Calculated properties

KMgAsO$_4$ [#82] by PBEsol => bulk elastic modulus 42 GPa
NbMo$_2$C$_2$ [#166] by SevenNet-l3i5 (machine-learned potential) => Voigt–Reuss–Hill shear modulus 96.03 GPa, Hill Young's modulus E$_H$ 257.9 GPa, C11 391.4 GPa, C12 182.0 GPa, C13 224.8 GPa, C33 429.1 GPa
TiPd$_2$Al [#194] by r2SCAN => density of electronic states g(E) within roughly 0.2 eV on either side of the Fermi level 0.680 states/eV per atom
PdTl$_2$Br$_4$Cl$_2$ [#139] by PBEsol => lattice parameter a 7.090 Å, c 9.784 Å, ρ 6.115 g/cm3, mean NN distance 2.645 Å
VW$_3$ [#71] by AM05 => density of electronic states g(E) within roughly 0.2 eV on either side of the Fermi level 0.397 states/eV per atom, mean carrier speed at the Fermi energy 7.069 10⁵ m/s
Mn2CoPb3 [Cmmm], on the lattice of Mn2CoSn3 by AM05 => density of electronic states g(E) within roughly 0.2 eV on either side of the Fermi level 0.848 states/eV per atom, DOS spin polarization near E$_F$ -45.32 %, largest local magnetic moment (spin contribution) 2.217 μB
ZnTiCl$_6$ [#148] by PET-MAD-S 1.6 (machine-learned potential) => bulk elastic modulus 33 GPa
Fe$_3$Cu$_5$ [#10] by MACE-MPA-0 (machine-learned potential) => bulk elastic modulus 140 GPa
MnCo$_5$Tl$_6$ [#65] by HSE06 => total magnetic moment per atom 1.23 μB per atom
NiSeO$_3$ (nickel(II) selenite) [#62] by r2SCAN (remark: not the ground state) => calculated electronic band gap 2.29 eV
Au$_2$CdSiS$_3$Te [#8] by MS2 (remark: doubtful: it includes the strain energy of another functional's geometry) => E$_f$ -0.18 eV atom⁻¹
GdFeGe2 [Cmcm] by r2SCAN (remark: doubtful: it relaxed to a cell whose proportions differ from the given one's by over 8%) => total magnetic moment per atom 2.29 μB per atom
UNi$_4$Zn [#216], +2.4% biaxial strain in the (001) plane by HSE06 => density of electronic states g(E) within roughly 0.2 eV on either side of the Fermi level 0.630 states/eV per atom
Co$_2$Al$_5$ [#166], spins ferromagnetic by r2SCAN => total magnetic moment per atom 0.24 μB per atom
Ga$_5$Al$_2$P$_4$Sb$_3$ [#160], -1.2% biaxial strain in the (10-10) plane by PET-OMAD-S (machine-learned potential) => volume 23.3 A^3/atom
ZrTiN2 [C2], -3% biaxial strain in the (010) plane by PBEsol => volume 10.2 A^3/atom